Calculated properties

* cubic HfZr3Ti4Mn4Ru4 (P-43m, no. 215): r2SCAN meta-GGA (remark: doubtful) mean density of states in a window of roughly ±0.4 eV centred on EF 0.771 states/eV per atom, spin polarisation near the Fermi level -55.47 %, highest Γ-point phonon frequency of the simulation cell 249.4 cm^-1, largest on-site spin moment 2.131 μB, local orbital moment on the most magnetic species 0.021 μB, ΔE_mix vs. F-43m ZrTiMnRu and F-43m HfTiMnRu 0.993 meV per atom
* tetragonal Mg6IrZn (I4/mmm, no. 139), Pt atom occupying an Ir lattice site, Pt doping level: 20%: HSE12s mean density of states in a window of roughly ±0.4 eV centred on EF 0.264 states/eV per atom
* Co6PtNi2Al3 (C2/m): DFT (PBEsol) mean density of states in a window of roughly ±0.4 eV centred on EF 1.122 states/eV per atom, spin polarisation near the Fermi level -52.87 %, largest on-site spin moment 1.275 μB
* triclinic In4Ga2P3Sb3 (P1, no. 1), neutral Ga-site vacancy (next to 3 P and 1 Sb), 36 atoms per supercell: SOGGA mean density of states in a window of roughly ±0.4 eV centred on EF 0.158 states/eV per atom
* Ti3ZnN (Cmcm), Cu substituting for Zn, 16.7% Cu: r2SCAN+D3(BJ) mean density of states in a window of roughly ±0.4 eV centred on EF 0.653 states/eV per atom
* PdF2-type cobaltous fluoride, neutral F-site vacancy, 24 atoms per supercell: r2SCAN meta-GGA (remark: not the ground state; doubtful: the run may have ended in a false, metastable or unconverged electronic or spin state) mean density of states in a window of roughly ±0.4 eV centred on EF 0.477 states/eV per atom
* IrCo (I41/amd), neutral Co vacancy, 36-atom cell: r2SCAN meta-GGA mean density of states in a window of roughly ±0.4 eV centred on EF 1.128 states/eV per atom, spin polarisation near the Fermi level -23.61 %, largest on-site spin moment 1.863 μB
* monoclinic Hf4TiCrC4 (C2/m, no. 12), neutral N interstitial defect, 30 atoms per supercell: DFT (PBEsol) mean density of states in a window of roughly ±0.4 eV centred on EF 0.476 states/eV per atom
* Mg2Ta2Ir3 (R-3m), Pt substituting for Ir (11-fold site), 1 in 12: DFT (PBEsol) mean density of states in a window of roughly ±0.4 eV centred on EF 0.396 states/eV per atom
* orthorhombic Mo2WPt6Ni3 (Cmmm, no. 65): rev-vdW-DF2 mean density of states in a window of roughly ±0.4 eV centred on EF 1.121 states/eV per atom
* orthorhombic Pd3CuZn (Cmcm, no. 63), neutral Zn-site vacancy, 30 atoms per supercell: optPBE-vdW mean density of states in a window of roughly ±0.4 eV centred on EF 0.706 states/eV per atom
* monoclinic TiNb2Ru6Al3 (C2/m, no. 12): r2SCAN+rVV10+SOC mean density of states in a window of roughly ±0.4 eV centred on EF 0.466 states/eV per atom